Simulation summary

- Al2B6P2Sb5As (space group Cm): optPBE-vdW (remark: doubtful: it includes the strain energy of another functional's geometry) mixing energy relative to AlB3PAs3 and AlB3PSb3 in the Pm structure -12.52 meV atom⁻¹
- AlB3PSb2As (space group Pm, No. 6): PET-MAD-S 1.6 (machine-learned potential) (remark: doubtful: the cell and its end members may not have kept one structure) mixing energy relative to AlB3PAs3 and AlB3PSb3 in the Pm structure -57.48 meV atom⁻¹